amorphous InGaZnO4 cooled from the melt at 270 K/ps, Ga atom (bonded to 4 O; 2.81 Å from the defect) at interstitial H (charge +1; as a hydroxyl; nearest metals Zn at 2.3 Å, Zn at 2.4 Å, Ga at 2.5 Å, Ga at 2.8 Å and In at 3.2 Å) | DFT-r2SCAN (remark: such values missed their lab check; a learned potential made the glass; the sign means little, as η is near 1) | gallium-71 quadrupolar coupling C_Q: -12.0 MHz | EFG asymmetry parameter η: 0.94